When BaFeO₂ (space group No. 131) (element: O, temperature: 1200, vacancies: 0) is calculated with PET-OMat corrected by r2SCAN+U, by classical dynamics, the log₁₀ D*_O (1200 K, perfect crystal, MD with DFT-corrected potential, value or upper limit) is -5.69 cm²/s and the log σ_ion (or upper bound) for O in the ideal lattice from DFT-corrected MLIP MD at T = 1200 K is -0.13 S/cm.

We ran PET-MAD corrected by r2SCAN, by classical dynamics on CsLaTi₂O₆ (space group No. 123) (element: O, temperature: 1200, vacancies: 0) and found that its log₁₀ D*_O (1200 K, perfect crystal, MD with DFT-corrected potential, value or upper limit) is -6.23 cm²/s, its log σ_ion (or upper bound) for O in the ideal lattice from DFT-corrected MLIP MD at T = 1200 K is -0.63 S/cm and its Ea for O diffusion (perfect lattice, DFT-corrected MLIP-MD) is 0.58 eV.